Computed values

Calculations on the YRh2Ga2(1 0 0) surface (P4/nmm) (8.4 Å film) with LDA yield a calculated energy gap of 0.00 eV.